{"formula": "OH-terminated α-cristobalite SiO₂(101) bearing 4.9 single Si–OH groups per square nanometer", "case": "O atom (in H5O3Si2; bonded to O and Si; accepting an H bond from O) of the adsorbed product of the step O-SiH2(SiH3)* + O3 → O-SiH(SiH3)(OOOH)* (earlier: Si3H8 binds at O-H and loses SiH3 as SiH4), surface concentration Γ = 0.61 nm⁻²", "xc": "r2SCAN ΔSCF on r2SCAN+rVV10 geometries", "remark": "its lab check passed, but had no case like this; the product may have lower forms; less sure, as electrons probably drifted into a level that the hole pulls down", "O 1s core ionization energy (relative to the vacuum level of the surface with no adsorbate, calibrated using one experimental peak) [eV]": 538.48, "O 1s CLS relative to the substrate component [eV]": 0.51, "O 1s core-level shift from the substrate line (final-state part only) [eV]": -0.64}
{"formula": "amorphous In-Ga-Zn-O (In:Ga:Zn = 5:1:3)", "case": "O atom (bonded to 3 In and 1 Zn; 2.97 Å from the defect) at an O vacancy (charge 0; the missing O was bonded to 2 In and 2 Zn; nearest metals Zn at 1.5 Å, In at 1.9 Å, In at 2.0 Å, Zn at 2.9 Å and Zn at 3.5 Å)", "xc": "HSE06 on r2SCAN geometries", "remark": "such values missed their lab check; a learned potential made the glass; the structure isn't a minimum in HSE06", "¹⁷O quadrupolar coupling constant C_Q [MHz]": 2.85}
{"formula": "O absorbed interstitially just beneath the NiSi(010) surface with Ni/Si termination", "case": "with b < a < c, 5.2 O/nm² adsorbed layer (3 per cell), its most weakly bound atom at the lowest-energy site at depths up to 2.15 Å, the rest of the layer staying on the surface", "xc": "rev-vdW-DF2", "remark": "a whole plane shifted sideways, so it may depend on the slab's size; metastable, as a structure with a displaced host atom lies lower", "largest shift in a host atom's position caused by all oxygen atoms in the cell [Å]": 0.93, "E_strain of the host lattice (whole cell, due to all O atoms) [eV]": 1.89}
{"formula": "trigonal ZrS₂", "sg": "#164", "case": "(101̄0) face, stepped 1T slab (15.9 Å), 3.68 × 11.71 Å supercell, the S atom 2.47 Å deep relative to the outermost atom", "xc": "r2SCAN+rVV10", "q_Bader [e]": -1.10, "d_min(S-Zr) [Å]": 2.559}
{"formula": "ZB InP", "case": "carbon at the indium position (C_In), q = -1, C relaxed off-site, no electron–phonon scattering, defect density 1e20 cm⁻³", "xc": "r2SCAN + T-matrix and Boltzmann transport", "remark": "this method missed its lab check on dopants that give free carriers; rough, as its electronic state depends on the k-points", "κ_L (300 K, defect mass perturbation only) [W/mK]": 33.5}
{"formula": "diffusion of tantalum along the Σ3 (112)[11̄0] symmetrical tilt grain boundary in body-centered cubic molybdenum", "xc": "DFT-r2SCAN", "remark": "this method missed its lab check", "Ta–V pair migration energy along [11̄0] (Mo sites) [eV]": 1.46, "Ta–V pair migration energy along [111̄] (Mo sites) [eV]": 1.36}
{"formula": "Fe at the Ru/TiN coincidence phase boundary, (0001) plane of Ru against the Ti-terminated (111) plane of TiN", "case": "1 solute per 1.01 nm², 16:13 surface unit cell match, twist angle 13.9°, TiN strain 0.3% and 0.3%", "xc": "DFT-r2SCAN", "remark": "this method missed its lab check; an idealized interface, with no sites tried inside the TiN; the conductor would break within itself first", "change in Griffith work of interfacial separation per solute atom (Rice-Wang, negative if embrittling), solute on the ruthenium fracture surface [eV]": -0.26, "areal change in interface separation energy caused by the solute, solute left on the Ru surface [J/m²]": -0.04}
{"formula": "baddeleyite-type HfO₂", "case": "complex formed by lutetium at the hafnium position and carbon at the oxygen position (Lu_Hf–C_O), charge 0, spin 1/2, on the O site with 3 Hf at a mean 2.08 Å, about C1 symmetry, nucleus: Lu with 6 O at 2.15 to 2.33 Å, part of the defect, 2.86 Å from the atom with the most spin", "xc": "DD-PBE0 on HSE06 geometries", "Voronoi atomic spin population ρ [electrons]": 0.001}
{"formula": "reaction Ru(Me-amd)2(CO)2(g) + 17/3 O3(g) → Ru(s) + 6 CO2(g) + 4 HCN(g) + 7 H2O(g)", "case": "Me-amd: N,N'-dimethylacetamidinate", "xc": "CCSD(T) with measured sublimation enthalpies", "ΔH_r at 298 K [eV]": -42.55}
{"formula": "monoclinic ZrO2", "sg": "P21/c", "case": "Al on Zr's site next to interstitial H, charge +1, spin 1/2, about C1 symmetry, nucleus: H with 1 O at 0.97 Å, part of the defect, 3.08 Å from the atom with the most spin", "xc": "r2SCAN on HSE06 geometries", "remark": "a lower, rearranged state exists", "isotropic hyperfine constant a of the ¹H nucleus [MHz]": -0.96, "¹H dipolar hyperfine coupling T (A∥ = a_iso + 2T) [MHz]": 2.00, "Voronoi atomic spin population ρ [electrons]": 0.001}
{"formula": "hydroxylated α-Al2O3(0001), with 15.3 bridging OH per nm²", "case": "band of the O-C stretch of CH3 bonded to O (2 modes per cell) at the reacting site after the step O-H* + SiPh(OMe)3 → O-SiPh(OMe)2* + MeOH, 1.4 nm² cell", "xc": "rev-vdW-DF2", "remark": "such values missed their lab check in r2SCAN+rVV10; the product may have lower forms", "harmonic band position averaged over modes with intensities as weights [cm^-1]": 1070}
{"formula": "adsorbed rhenium cluster of 5 atoms on clean MgO(100)", "case": "without surface reaction", "xc": "DFT-PBEsol", "remark": "the same calculation in r2SCAN+rVV10 missed its lab check; the flat form isn't level", "E_upright/heaped − E_flat [eV]": -0.94}
{"formula": "gaseous Ti(NHtBu)(OMe)3", "case": "name: (tert-butylamido)trimethoxotitanium", "xc": "r2SCAN-D4//ωB97X-D3(BJ)", "remark": "not checked against measurements", "VIE [eV]": 7.82, "AIE [eV]": 7.13, "adiabatic electron affinity (EA_a) [eV]": 0.10, "VDE (anion) [eV]": 0.73}
{"formula": "hexagonal SiC", "sg": "#186", "case": "Ga_Si at the Si core of the basal-plane 90° Shockley partial dislocation, 4H polytype, Burgers vector 1/3⟨1-100⟩, line along ⟨11-20⟩, glide plane (0001), core structure: glide set, with the single-period reconstruction, one defect per 12.3 Å of line", "xc": "DFT-r2SCAN", "remark": "this method missed its lab check in Si", "defect–dislocation binding energy at E_F = E_V + 0.51 eV, positive for attraction [eV]": 1.64, "defect–dislocation binding energy at E_F = E_V + 2.07 eV, positive for attraction [eV]": 0.43}
{"formula": "interstitial N at the Σ5 (310)[001] symmetric tilt grain boundary in θ-CuAl2", "case": "solute concentration per unit boundary area: 2.2 nm⁻²", "xc": "PBEsol + Landauer transport", "remark": "the same calculation in r2SCAN missed its lab check on pure metals' clean boundaries; may include another fault beside the boundary; may not be converged", "excess specific resistance relative to the clean boundary [fΩ m²]": 0.364, "area-specific resistance [fΩ m²]": 0.811, "average probability of electron reflection [%]": 43.7, "Landauer conductance per unit area [×10¹⁵ S/m²]": 0.5386}
{"formula": "amorphous In-Ga-Zn-O (In:Ga:Zn = 1:4:1)", "case": "H atom (neighbours In at 1.83 Å (which has 5 O), Ga at 1.84 Å (4 O); nearest O at 2.32 and 2.53 Å) at an O vacancy holding two H (charge 0; as two H on metals; the missing O was bonded to 1 In, 1 Ga and 2 Zn; nearest metals Zn at 1.9 Å, Zn at 2.0 Å, In at 2.2 Å, Ga at 2.3 Å and Ga at 3.6 Å)", "xc": "DFT-r2SCAN", "remark": "such values missed their lab check, which had only other elements; a learned potential made the glass; includes a lasting rearrangement of the glass", "quadrupolar coupling C_Q(²H) [MHz]": 0.068, "asymmetry parameter η of the electric field gradient tensor": 0.09}